Computed values

- rhombohedral AgInAu2Sn2 (space group R3m): DFT (PBEsol) lowest Γ-point phonon frequency excluding acoustic modes (imaginary reported as negative) 25.04 cm⁻¹, phonon contribution to the basal-plane electrical resistivity at 300 K 12.59 μΩ-cm, phonon-limited electrical resistivity ρ_c at 300 K 13.50 μΩ-cm, electron-phonon coupling constant λ 0.442, electron mean free path λ (300 K) 11.23 nm
- monoclinic Ag2HgSnSTe3 (space group Cm): r2SCAN meta-GGA lowest Γ-point phonon frequency excluding acoustic modes (imaginary reported as negative) 20.27 cm⁻¹
- NiO2F (space group C2221): PET-OMat-S (machine-learned potential) lowest Γ-point phonon frequency excluding acoustic modes (imaginary reported as negative) 105.5 cm⁻¹
- orthorhombic VIr (space group Pmma): HSE06 hybrid DFT lowest Γ-point phonon frequency excluding acoustic modes (imaginary reported as negative) -95.41 cm⁻¹
- K2MgH3F (space group Immm), -1% biaxial strain in the (001) plane: DFT (PBEsol) lowest Γ-point phonon frequency excluding acoustic modes (imaginary reported as negative) 111.2 cm⁻¹, one-third of the trace of the high-frequency dielectric tensor 2.874, n_∞ (orientational average) 1.695
- orthorhombic Y2AlSi2 (space group Immm), +0.5% isotropic strain within the (001) plane: DFT (PBEsol) lowest Γ-point phonon frequency excluding acoustic modes (imaginary reported as negative) 140.8 cm⁻¹
- tetragonal SrCuSF (space group P4/nmm): DFT (PBEsol) lowest Γ-point phonon frequency excluding acoustic modes (imaginary reported as negative) 75.29 cm⁻¹, one-third of the trace of the high-frequency dielectric tensor 5.546, n_∞ (orientational average) 2.355, birefringence n_∥ − n_⊥ relative to the optic axis -0.406
- tetragonal SrAu2ZnGa (space group I-4m2): DFT (PBEsol) lowest Γ-point phonon frequency excluding acoustic modes (imaginary reported as negative) 54.81 cm⁻¹
- orthorhombic ZrRhPdAu (space group Pmmm), -1.6% [010] uniaxial strain: r2SCAN meta-GGA lowest Γ-point phonon frequency excluding acoustic modes (imaginary reported as negative) 111.5 cm⁻¹
- rhombohedral ZnHfAs2 (space group R-3m): r2SCAN meta-GGA lowest Γ-point phonon frequency excluding acoustic modes (imaginary reported as negative) 54.24 cm⁻¹
- rhombohedral KYS2 (space group R-3m): DFT-LDA lowest Γ-point phonon frequency excluding acoustic modes (imaginary reported as negative) 115.2 cm⁻¹
- orthorhombic MgIr3 (space group Imm2), at 12 GPa: optPBE-vdW lowest Γ-point phonon frequency excluding acoustic modes (imaginary reported as negative) 116.5 cm⁻¹